Simulation summary

Q: What does DFT-r2SCAN give for Pt on Si's site next to Sn on Si's site in diamond cubic Si [Fd-3m] (net spin 0 μB at charge +2 and 1 μB at charge +1) (remark: one charge would lose its carrier to a band; such values missed their lab check)?
A: The relaxation energy (charge +2, from the geometry of charge +1) is 0.09 eV, the Huang Rhys factor (charge +2, from the geometry of charge +1) is 7.0, the effective phonon energy (charge +2, along the +2/+1 configuration coordinate) is 13 meV, the relaxation energy (charge +1, from the geometry of charge +2) is 0.08 eV, the Huang Rhys factor (charge +1, from the geometry of charge +2) is 5.8 and the effective phonon energy (charge +1, along the +2/+1 configuration coordinate) is 14 meV.

Q: What does HISS give for a complex of H in an interstitial position and N in an interstitial position in monoclinic hafnium dioxide (spin magnetic moments of 0 and 1 μB in charge states +2 and +1, respectively, metastable in charge state +1) (remark: one charge is never the lowest (negative U); from an extrapolated curve; such values missed their lab check)?
A: The relaxation energy (charge +1, from the geometry of charge +2) is 1.03 eV and the Huang Rhys factor (charge +1, from the geometry of charge +2) is 27.

Q: What does DD-r2SCAN give for P substituting for N in β-trisilicon tetranitride [P6_3/m, no. 176] (N site with Si coordination number 3 and average bond distance 1.73 Å, supercell moment 0 μB for charge +2, 1 μB for charge +1) (remark: one charge is never the lowest (negative U); such values missed their lab check)?
A: The relaxation energy (charge +2, from the geometry of charge +1) is 1.75 eV, the Huang Rhys factor (charge +2, from the geometry of charge +1) is 26, the effective phonon energy (charge +2, along the +2/+1 configuration coordinate) is 63 meV, the relaxation energy (charge +1, from the geometry of charge +2) is 2.18 eV, the Huang Rhys factor (charge +1, from the geometry of charge +2) is 68 and the effective phonon energy (charge +1, along the +2/+1 configuration coordinate) is 30 meV.

Task: estimate the DFT-HSE06 result for a complex of Ga substituting for Si and H in an interstitial position in quartz (silicon dioxide) [P3_221, no. 154] (spin magnetic moments of 1 and 0 μB in charge states -1 and -2, respectively, metastable in charge state -2) (remark: it has rearranged away from the named sites; one charge is never the lowest (negative U); the pair isn't bound at some charges; such values missed their lab check).
Answer: relaxation energy (charge -1, from the geometry of charge -2) 2.29 eV, Huang Rhys factor (charge -1, from the geometry of charge -2) 100, effective phonon energy (charge -1, along the -1/-2 configuration coordinate) 20 meV, relaxation energy (charge -2, from the geometry of charge -1) 1.97 eV, Huang Rhys factor (charge -2, from the geometry of charge -1) 60 and effective phonon energy (charge -2, along the -1/-2 configuration coordinate) 29 meV